{"compound": "wurtzite GaN with Mg on 12.5% of the cation sites and Ti on 12.5% of the cation sites", "system": "stress-free, one quasi-random Ga36Mg6Ti6N48 cell", "method": "r2SCAN+rVV10", "mean Born effective charge of nitrogen at right angles to the c axis [e]": -2.69, "average cc component of the Born effective charge tensor of N [e]": -2.86}
{"compound": "Ca and Ti co-doped wurtzite AlN (16.7% and 16.7% of cation sites, respectively)", "system": "(0001) film at -3% biaxial strain, one quasi-random Al32Ca8Ti8N48 cell", "method": "r2SCAN+rVV10", "mean Born effective charge of nitrogen at right angles to the c axis [e]": -2.71, "average cc component of the Born effective charge tensor of N [e]": -2.81}
{"compound": "wurtzite AlN with Mg on 25% of the cation sites and Ta on 12.5% of the cation sites", "system": "(0001) film at +1% biaxial strain, one quasi-random Al30Mg12Ta6N48 cell", "method": "r2SCAN+rVV10", "mean Born effective charge of nitrogen at right angles to the c axis [e]": -2.57, "average cc component of the Born effective charge tensor of N [e]": -2.80}
{"compound": "Mg and Ta co-doped wurtzite AlN (16.7% and 8.33% of cation sites, respectively)", "system": "(0001) film at 0% biaxial strain, one quasi-random Al36Mg8Ta4N48 cell", "method": "r2SCAN+rVV10", "mean Born effective charge of nitrogen at right angles to the c axis [e]": -2.56, "average cc component of the Born effective charge tensor of N [e]": -2.73}
{"compound": "wurtzite Ga0.75Sc0.25N with Gd on 12.5% of the cation sites", "system": "stress-free, one quasi-random Ga30Sc12Gd6N48 cell", "method": "r2SCAN+rVV10", "mean Born effective charge of nitrogen at right angles to the c axis [e]": -2.87, "average cc component of the Born effective charge tensor of N [e]": -3.05}
{"compound": "Ti-doped wurtzite Al0.67Sc0.33N with Ti on 18.8% of cation sites and charge-compensating vacancies on 6.25% of cation sites", "system": "stress-free, one quasi-random Al20Sc16Ti9N48 cell", "method": "r2SCAN+rVV10", "mean Born effective charge of nitrogen at right angles to the c axis [e]": -2.95, "average cc component of the Born effective charge tensor of N [e]": -3.43}
{"compound": "Ca and Zr co-doped wurtzite AlN (8.33% and 8.33% of cation sites, respectively)", "system": "(0001) film at +1% biaxial strain, one quasi-random Al40Ca4Zr4N48 cell", "method": "r2SCAN+rVV10", "mean Born effective charge of nitrogen at right angles to the c axis [e]": -2.65, "average cc component of the Born effective charge tensor of N [e]": -2.83}
{"compound": "Mg and Si co-doped wurtzite AlN (8.33% and 8.33% of cation sites, respectively)", "system": "(0001) film at +1% biaxial strain, one quasi-random Al40Mg4Si4N48 cell", "method": "r2SCAN+rVV10", "mean Born effective charge of nitrogen at right angles to the c axis [e]": -2.53, "average cc component of the Born effective charge tensor of N [e]": -2.69}
{"compound": "wurtzite AlN with Ga on 16.7% of the cation sites and La on 16.7% of the cation sites", "system": "stress-free, one quasi-random Al32Ga8La8N48 cell", "method": "r2SCAN+rVV10", "mean Born effective charge of nitrogen at right angles to the c axis [e]": -2.83, "average cc component of the Born effective charge tensor of N [e]": -2.93}
{"compound": "wurtzite Al0.67Sc0.33N doped with 16.7% Y on the cation sites", "system": "stress-free, one quasi-random Al24Sc16Y8N48 cell", "method": "r2SCAN+rVV10", "mean Born effective charge of nitrogen at right angles to the c axis [e]": -2.89, "average cc component of the Born effective charge tensor of N [e]": -3.03}
{"compound": "wurtzite Al0.67Sc0.33N in which Be replaces 12.5% of the cations and 4.17% of the N sites are left vacant for charge compensation", "system": "stress-free, one quasi-random Al26Sc16Be6N46 cell", "method": "r2SCAN+rVV10", "mean Born effective charge of nitrogen at right angles to the c axis [e]": -2.74, "average cc component of the Born effective charge tensor of N [e]": -2.94}
{"compound": "Zn and Ti co-doped wurtzite AlN (16.7% and 16.7% of cation sites, respectively)", "system": "(0001) film at -1% biaxial strain, one quasi-random Al32Zn8Ti8N48 cell", "method": "r2SCAN+rVV10", "mean Born effective charge of nitrogen at right angles to the c axis [e]": -2.67, "average cc component of the Born effective charge tensor of N [e]": -2.83}
{"compound": "wurtzite GaN with Zn on 33.3% of the cation sites and Nb on 16.7% of the cation sites", "system": "stress-free, one quasi-random Ga24Zn16Nb8N48 cell", "method": "r2SCAN+rVV10", "mean Born effective charge of nitrogen at right angles to the c axis [e]": -2.74, "average cc component of the Born effective charge tensor of N [e]": -2.94}
{"compound": "Zn and Nb co-doped wurtzite GaN (16.7% and 8.33% of cation sites, respectively)", "system": "stress-free, one quasi-random Ga36Zn8Nb4N48 cell", "method": "r2SCAN+rVV10", "mean Born effective charge of nitrogen at right angles to the c axis [e]": -2.69, "average cc component of the Born effective charge tensor of N [e]": -2.85}
{"compound": "wurtzite AlN with Mg on 8.33% of the cation sites and Zr on 8.33% of the cation sites", "system": "(0001) film at -3% biaxial strain, one quasi-random Al40Mg4Zr4N48 cell", "method": "r2SCAN+rVV10", "mean Born effective charge of nitrogen at right angles to the c axis [e]": -2.61, "average cc component of the Born effective charge tensor of N [e]": -2.76}
{"compound": "Ca and Hf co-doped wurtzite GaN (16.7% and 16.7% of cation sites, respectively)", "system": "(0001) film at 0% biaxial strain, one quasi-random Ga32Ca8Hf8N48 cell", "method": "r2SCAN+rVV10", "mean Born effective charge of nitrogen at right angles to the c axis [e]": -2.76, "average cc component of the Born effective charge tensor of N [e]": -2.89}
{"compound": "wurtzite AlN with Ga on 16.7% of the cation sites and Lu on 16.7% of the cation sites", "system": "stress-free, one quasi-random Al32Ga8Lu8N48 cell", "method": "r2SCAN+rVV10", "mean Born effective charge of nitrogen at right angles to the c axis [e]": -2.64, "average cc component of the Born effective charge tensor of N [e]": -2.79}
{"compound": "wurtzite Al0.75Sc0.25N in which Si replaces 2.08% of the cations and C replaces 2.08% of the anions", "system": "stress-free, one quasi-random Al35Sc12SiCN47 cell", "method": "r2SCAN+rVV10", "mean Born effective charge of nitrogen at right angles to the c axis [e]": -2.72, "average cc component of the Born effective charge tensor of N [e]": -2.88, "mean Born effective charge of carbon at right angles to the c axis [e]": -2.54, "average cc component of the Born effective charge tensor of C [e]": -3.02}
{"compound": "wurtzite Al0.75Sc0.25N doped with 2.08% Y on the cation sites", "system": "stress-free, one quasi-random Al35Sc12YN48 cell", "method": "r2SCAN+rVV10", "mean Born effective charge of nitrogen at right angles to the c axis [e]": -2.72, "average cc component of the Born effective charge tensor of N [e]": -2.87}